First-principles data

| Crystal | System | Functional | Remark | Adsorption energy before reaction (negative if bound) [eV] | Reaction energy (from the separated reactants to the product) [eV] |
|---|---|---|---|---|---|
| hydrogen-passivated (2×1) reconstruction of the silicon (001) surface, outside the reaction site | reaction SiH3Cl(g) → SiH3* + Cl* (dissociative adsorption) at the two atoms of one dimer (bare Si and bare Si), in-plane supercell area 2.36 nm² | r2SCAN+rVV10 | not checked against measurements | -0.43 | -2.47 |
| α-cristobalite SiO$_{2}$(101) with a surface F concentration of 4.9 × 10¹⁴ atoms/cm² | etch step (*O)3SiF + CF2(g) → (*O)2SiF-CF2-*O (CF2 inserting into the Si-O back bond), A$_{cell}$ = 1.63 nm² | HSE06-D3(BJ)//r2SCAN+rVV10 with a ωB97M-V cluster correction | not checked against measurements | -0.19 | -0.43 |